## monoclinic LiBaInP2 (lithium barium indium phosphide) in C2/m
DFT (PBE) results
average volume per atom: 25 A^3/atom

## Cu6B24S13 in F23
r2SCANh results
magnetic moment: 0.0 μB/atom

## IrPSe in P2<sub>1</sub>3
DD-r2SCANH with spin-orbit coupling results
theoretical bandgap energy: 2.0 eV

## B19 AuTi
DFT (r2SCAN) results
theoretical bandgap energy: 0.0 eV

## AgBr<sub>2</sub> in C2/m
HSEsol results
magnetic moment: 0.0 μB/atom

## NiK<sub>4</sub>O<sub>4</sub> in I-4
DFT (r2SCAN) results
enthalpy of formation: -1.2 eV atom⁻¹

## chalcopyrite cadmium silicon phosphide
DFT (r2SCAN) results
mass per unit volume: 3.96 g/cc
decomposition energy ΔE<sub>d</sub> (compound minus competing phases): -114 meV/atom
cohesive energy of the solid: 3.42 eV atom⁻¹
expt.: density 4 g/cm³ (chalcopyrite)

## AgGaSnSe4 in I-4
r2SCAN+rVV10 results
average volume per atom: 27 A^3/atom

## Ni<sub>4</sub>CuO<sub>5</sub> in C2
DFT (r2SCAN) results
largest local moment: 1.57 Bohr magnetons
volume magnetization μ<sub>0M</sub>: 0.00 T

## RhNaGeO<sub>4</sub> in P2<sub>1</sub>/m
DFT (r2SCAN) results
mass per unit volume: 5.15 g/cc
decomposition energy ΔE<sub>d</sub> (compound minus competing phases): -4 meV/atom
cohesive energy of the solid: 4.69 eV atom⁻¹

## Al<sub>2</sub>ReW in Pmma
DFT (r2SCAN) results
average volume per atom: 15 A^3/atom

## RhCeSi<sub>2</sub> in Cmcm
DFT (r2SCAN) results
mass per unit volume: 6.71 g/cc
decomposition energy ΔE<sub>d</sub> (compound minus competing phases): 10 meV/atom
cohesive energy of the solid: 5.66 eV atom⁻¹
density of states at the Fermi level: 0.91 per eV per atom